NaLi3Si4F20 [I41/a] by r²SCAN -> energy of formation -3.33 eV per atom
Li3Ca3AsP2 [P-62m] by r²SCAN -> bulk modulus 51 GPa